First-principles data

Calculations on LaYPtCu (space group Amm2) (on the lattice of LaYPtPd) with r²SCAN yield a density of states within about 0.2 eV of the Fermi level of 0.747 states/eV per atom, a mean Fermi velocity of 4.064 10⁵ m/s, a Drude plasma energy (mean over directions) of 4.090 eV and a resistivity times mean free path, ρλ (mean over directions) of 13.80 10⁻¹⁶ Ω m².
Calculations on Si3CGe2 (space group I-4m2, tetragonal) (-3.6% strain along [110], no Poisson relaxation) with LDA yield a density of states within about 0.2 eV of the Fermi level of 0.094 states/eV per atom, an energy relative to the unstrained cell of 12.45 meV/atom and a uniaxial stress, positive in tension of -6.637 GPa.
With PBEsol, we obtain for Sc2PdAu (space group P4/mmm) a volume of 18 Å³ per atom.
Calculations on Pt2CdGa2 (space group P-3m1) with SCAN (remark: doubtful: it includes the strain energy of another functional's geometry) yield a formation energy of -0.6 eV per atom.